Calculated properties

Ca$_{4}$O$_{6}$Pd(10$\bar{1}$1) slab (space group R$\bar{3}$c), Ca-terminated, with O beneath, from the bulk band edges by r²SCAN → conduction band minimum below the vacuum level 2.5 eV
wolframite-type MgWO4 (space group P2/c), Nb on W's site by HSE06 → (1-/0) acceptor level above the valence band 1.03 eV, (1-/0) acceptor level below the conduction band 3.82 eV
Ag$_{3}$RbS$_{2}$ (space group C2/m), H interstitial defect (H$_{\mathrm{i}}$) by DD-RSH-CAM → (1-/1+) transition level above the valence band 1.35 eV, (1-/1+) transition level below the conduction band 0.20 eV
As$_{2}$SrZn$_{2}$(10$\bar{1}$2) slab (space group P$\bar{3}$m1), As-terminated, with Zn beneath by r²SCAN → average surface stress (f$_{xx}$ + f$_{yy}$)/2 (positive in tension) 0.2 N/m
SSe$_{3}$Si$_{2}$ (space group Cm), H interstitial defect (H$_{\mathrm{i}}$) by r2SCAN+rVV10 with HSE06 band edges → (1-/1+) transition level above the valence band 1.71 eV, (1-/1+) transition level below the conduction band 1.18 eV
ABW-type LiZnPO$_{4}$·H$_{2}$O(010) slab, LiO$_{2}$H-terminated, with Zn beneath, from the bulk band edges by r²SCAN → IP 7.4 eV
GaSe (space group P$\bar{6}$m2), substitutional O on the Se site (OSe), Wyckoff 2i, x = 2/3, y = 1/3, z = 0.15, growth conditions giving the defect its lowest formation energy by r2SCAN+rVV10 with HSE06 band edges → E$_{f}$(q = 0, E$_{F}$ = E$_{VBM}$) 0.93 eV, E$_{f}$(q = -1, E$_{F}$ = E$_{VBM}$) 2.95 eV, E$_{f}$(q = -2, E$_{F}$ = E$_{VBM}$) 4.88 eV
BaO$_{6}$Te$_{2}$(010) slab (space group Cmcm), Ba-terminated, with O and 4 O beneath, from the bulk band edges by HSE06 → conduction band minimum below the vacuum level 0.5 eV
CdSe$_{4}$Zn$_{3}$ (space group P$\bar{4}$3m), native Zn interstitial (Zn$_{\mathrm{i}}$), at the chemical potential limit most favorable to the defect by r2SCAN with HSE06 band edges (remark: further charges may be stable) → E$_{f}$(q = +2, E$_{F}$ = E$_{VBM}$) -0.86 eV, E$_{f}$(q = +1, E$_{F}$ = E$_{VBM}$) 1.16 eV, E$_{f}$(q = 0, E$_{F}$ = E$_{VBM}$) 3.24 eV
UGeS (space group P4/nmm), (100) surface, ending in UGeS over UGeS by r²SCAN → work function φ 3.8 eV
F$_{6}$SrZr (space group Cmme), native F interstitial (F$_{\mathrm{i}}$) by r2SCAN with HSE06 band edges → (0/1+) donor level above the valence band 0.88 eV, (0/1+) donor level below the conduction band 7.84 eV, (1-/0) acceptor level above the valence band 2.94 eV, (1-/0) acceptor level below the conduction band 5.78 eV
SrGa2Si2O8 (space group P21/c), O vacancy, site 4e at 0.01 0.07 0.31 by HSE06 (remark: further charges may be stable) → (0/2+) transition level above the valence band 2.74 eV, (0/2+) transition level below the conduction band 3.23 eV
GaP, Ni hopping between interstitial positions, neutral charge state by HSE06 → energy barrier for three-dimensional migration 0.64 eV
N$_{5}$Y$_{4}$Zr(001) slab (space group I4/m), N5Y4Zr-terminated, with N5Y4Zr beneath by r²SCAN → outward relaxation of surface Zr atoms relative to the slab center -0.23 Å, outward relaxation of surface Y atoms relative to the slab center -0.04 Å
GaN, C–F defect pair (C$_{\mathrm{Ga}}$–F$_{\mathrm{i}}$) by HSE06 (remark: C_Ga–F_i(+2) can rearrange into a lower defect; C_Ga–F_i can rearrange into a lower defect) → (1+/2+) double donor level above the valence band 0.21 eV, (1+/2+) double donor level below the conduction band 2.99 eV
Al$_{4}$BaO$_{7}$ (space group Pmn2$_{1}$), substitutional Tm on the Ba site (TmBa) by r2SCAN with HSE06 band edges (remark: further charges may be stable) → ZPL energy for hole capture by the 0 charge state 5.16 eV, relaxation energy E$_{rel}$ (hole capture, initial charge 0) 0.95 eV, average vibrational quantum for hole capture by a center of charge 0 63 meV, Huang–Rhys factor S (lower bound, hole capture, q = 0) 15.2, classical activation energy for non-radiative capture of a hole by the defect with charge 0 4.63 eV, peak photon energy emitted if hole capture by the 0 charge state is radiative 4.20 eV
BaLa$_{2}$S$_{5}$Zn (space group I4/mcm), substitutional F on the S site (FS), Wyckoff site 4c, atomic coordinates 0, 0, 0 by HSE06 → (0/1+) donor level above the valence band 2.32 eV, (0/1+) donor level below the conduction band 0.02 eV
4H-CSi, B–O defect pair (B$_{\mathrm{Si}}$–O$_{\mathrm{i}}$) by HSE06 (remark: B_Si–O_i can rearrange into a lower defect) → (1-/0) acceptor level above the valence band 1.01 eV, (1-/0) acceptor level below the conduction band 2.13 eV
HoAgSn (space group P63mc), (10-10) surface, ending in half a plane of Ho over AgSn by r²SCAN → work function φ 2.7 eV
Cl$_{12}$Cs$_{4}$SbTl(101) slab (space group I4$_{1}$/amd), terminated by Cl (out of SbCl$_{3}$), with half a layer of Cl, 2 Cs, TlCl$_{3}$ (out of TlCl$_{4}$) and Cs$_{2}$Cl$_{2}$ beneath, from the bulk band edges by r2SCAN+rVV10 → IP 6.8 eV
cubic CaF$_{2}$, substitutional S on the F site (SF) by r2SCAN with HSE06 band edges (remark: further charges may be stable) → ZPL energy for hole capture by the -1 charge state 4.83 eV, relaxation energy E$_{rel}$ (hole capture, initial charge -1) 1.42 eV, average vibrational quantum for hole capture by a center of charge -1 46 meV, Huang–Rhys factor S (lower bound, hole capture, q = -1) 30.8, classical activation energy for non-radiative capture of a hole by the defect with charge -1 2.05 eV, peak photon energy emitted if hole capture by the -1 charge state is radiative 3.41 eV
Ta2Pd3Se8 (space group Pbam), Se vacancy, site 4h at 0.07 0.38 0.5 by DD-RSH-CAM (remark: further charges may be stable) → (0/1+) donor level above the valence band 0.40 eV, (0/1+) donor level below the conduction band 0.85 eV
BiAl2Se4 (space group P4/nnc), S on Se's site, in the growth that favours it most by r2SCAN+rVV10 with HSE06 band edges → E$_{f}$(q = 0, E$_{F}$ = E$_{VBM}$) 0.07 eV
MgO$_{2}$Zn (space group P3m1), missing Zn atom (VZn), at the chemical potential limit most favorable to the defect by r2SCAN with HSE06 band edges (remark: further charges may be stable) → E$_{f}$(q = +2, E$_{F}$ = E$_{VBM}$) 3.75 eV, E$_{f}$(q = +1, E$_{F}$ = E$_{VBM}$) 4.36 eV, E$_{f}$(q = -1, E$_{F}$ = E$_{VBM}$) 5.40 eV, E$_{f}$(q = -2, E$_{F}$ = E$_{VBM}$) 7.62 eV